Simulation summary

Crystal & Symmetry & System & Functional & Remark & Result \\
\hline
Ta2C & P-3m1 & dissolved Cr, rich limits set by the pure elements or spontaneous vacancies, ignoring other compounds & r2SCAN & not checked against measurements & equilibrium E_a for interstitial diffusion from the ground-state site, Ta-rich 6.70 eV; equilibrium E_a for interstitial diffusion from the ground-state site, C-rich 7.80 eV \\
RuSi & Pm-3m, cubic & Pt in solid solution, chemical potentials bounded by the elemental phases or spontaneous vacancy formation, competing compounds not considered & optB86b-vdW on r2SCAN geometries & not checked against measurements & equilibrium E_a for interstitial diffusion from the ground-state site, Ru-rich 7.09 eV; equilibrium E_a for interstitial diffusion from the ground-state site, Si-rich 7.69 eV \\
ZrN & Fm-3m & dissolved Mg, rich limits set by the pure elements or spontaneous vacancies, ignoring other compounds & RPBE on r2SCAN geometries & not checked against measurements & equilibrium E_a for interstitial diffusion from the ground-state site, Zr-rich 9.29 eV; equilibrium E_a for interstitial diffusion from the ground-state site, N-rich 11.26 eV \\
IrSi & Pnma & dissolved Mg, rich limits set by the pure elements or spontaneous vacancies, ignoring other compounds & r2SCAN & not checked against measurements & equilibrium E_a for interstitial diffusion from the ground-state site, Ir-rich 2.76 eV; equilibrium E_a for interstitial diffusion from the ground-state site, Si-rich 3.60 eV \\
WN & Pm-3m, cubic & Sb in solid solution, chemical potentials bounded by the elemental phases or spontaneous vacancy formation, competing compounds not considered & PBEsol on r2SCAN geometries & not checked against measurements & equilibrium E_a for interstitial diffusion from the ground-state site, W-rich 5.09 eV; equilibrium E_a for interstitial diffusion from the ground-state site, N-rich 6.19 eV \\
ZrB2 & P6/mmm, hexagonal & Be in solid solution, chemical potentials bounded by the elemental phases or spontaneous vacancy formation, competing compounds not considered & PBEsol on r2SCAN geometries & not checked against measurements; may not be converged with the cell's size; this route is in doubt & equilibrium E_a for interstitial diffusion from the ground-state site, Zr-rich 7.69 eV; equilibrium E_a for interstitial diffusion from the ground-state site, B-rich 6.07 eV \\
TaC & Fm-3m, cubic & Be in solid solution, chemical potentials bounded by the elemental phases or spontaneous vacancy formation, competing compounds not considered & PBEsol on r2SCAN geometries & not checked against measurements & equilibrium E_a for interstitial diffusion from the ground-state site, Ta-rich 4.45 eV; equilibrium E_a for interstitial diffusion from the ground-state site, C-rich 4.17 eV \\
ZrC & Fm-3m, cubic & Ir in solid solution, chemical potentials bounded by the elemental phases or spontaneous vacancy formation, competing compounds not considered & RPBE on r2SCAN geometries & not checked against measurements & equilibrium E_a for interstitial diffusion from the ground-state site, Zr-rich 4.93 eV; equilibrium E_a for interstitial diffusion from the ground-state site, C-rich 5.81 eV \\
RhSi & Pnma & dissolved Ag, rich limits set by the pure elements or spontaneous vacancies, ignoring other compounds & r2SCAN & not checked against measurements & equilibrium E_a for interstitial diffusion from the ground-state site, Rh-rich 3.19 eV; equilibrium E_a for interstitial diffusion from the ground-state site, Si-rich 4.31 eV \\
HfC & Fm-3m, cubic & Pt in solid solution, chemical potentials bounded by the elemental phases or spontaneous vacancy formation, competing compounds not considered & PBEsol on r2SCAN geometries & not checked against measurements & equilibrium E_a for interstitial diffusion from the ground-state site, Hf-rich 6.83 eV; equilibrium E_a for interstitial diffusion from the ground-state site, C-rich 6.61 eV \\
MoN & Pnma & dissolved Rh, rich limits set by the pure elements or spontaneous vacancies, ignoring other compounds & PBEsol on r2SCAN geometries & not checked against measurements; the perfect host can distort, which makes this less sure; this route is in doubt & equilibrium E_a for interstitial diffusion from the ground-state site, Mo-rich 6.97 eV; equilibrium E_a for interstitial diffusion from the ground-state site, N-rich 8.04 eV \\
Nb4N3 & I4/mmm, tetragonal & In in solid solution, chemical potentials bounded by the elemental phases or spontaneous vacancy formation, competing compounds not considered & r2SCAN & not checked against measurements & equilibrium E_a for interstitial diffusion from the ground-state site, Nb-rich 7.34 eV; equilibrium E_a for interstitial diffusion from the ground-state site, N-rich 8.97 eV \\
NbC & Fm-3m & dissolved Pt, rich limits set by the pure elements or spontaneous vacancies, ignoring other compounds & r2SCAN & not checked against measurements; this route is in doubt & equilibrium E_a for interstitial diffusion from the ground-state site, Nb-rich 7.00 eV; equilibrium E_a for interstitial diffusion from the ground-state site, C-rich 6.94 eV \\
TiSi & Pnma, orthorhombic & Ta in solid solution, chemical potentials bounded by the elemental phases or spontaneous vacancy formation, competing compounds not considered & RPBE on r2SCAN geometries & not checked against measurements & equilibrium E_a for interstitial diffusion from the ground-state site, Ti-rich 6.45 eV; equilibrium E_a for interstitial diffusion from the ground-state site, Si-rich 7.93 eV \\
W2C & P-31m & dissolved Rh, rich limits set by the pure elements or spontaneous vacancies, ignoring other compounds & r2SCAN & not checked against measurements & equilibrium E_a for interstitial diffusion from the ground-state site, W-rich 4.92 eV; equilibrium E_a for interstitial diffusion from the ground-state site, C-rich 4.96 eV \\
Mo3Si & Pm-3n, cubic & Nb in solid solution, chemical potentials bounded by the elemental phases or spontaneous vacancy formation, competing compounds not considered & RPBE on r2SCAN geometries & not checked against measurements & equilibrium E_a for interstitial diffusion from the ground-state site, Mo-rich 8.72 eV; equilibrium E_a for interstitial diffusion from the ground-state site, Si-rich 9.13 eV \\